{"compound": "hexagonal Zr5CuSn3", "space_group": "#193", "system": "-2% uniaxial strain along [11-20]", "method": "DFT (PBEsol)", "mean atomic volume [Å³ per atom]": 20.2}